Simulation summary

## tetragonal BaSrHf₂O₆ (space group No. 123)
PBEsol results
remark: doubtful
m_h* (harmonic average over directions): 1.179 m_0

## tetragonal GaInAl₂N₄ (space group No. 123), under an applied pressure of 8 GPa
AM05 results
remark: doubtful
m_h* (harmonic average over directions): 0.429 m_0